Crystal  System  Theory  Remark  Absolute IR intensity A per cell (E-field perpendicular to the surface) [km/mol]
amorphous SiO2 surface with 4.1 OH groups per nm²  band of the Si-O stretch of OH bonded to Si (mixed with the bend of OH bonded to Si; motion of the slab's own bonds; the lower in wavenumber of 2 such; one mode per cell) at the reacting site before the step O-H* + (O)2MoCl3* → (O)3MoCl2* + HCl (earlier: MoCl5 binds at O-H and loses Cl as HCl, then the grafted group loses Cl as HCl to another O-H), cell area 1.5 nm²  rev-vdW-DF2  not checked against measurements; one small patch, and a learned potential made the glass  4.4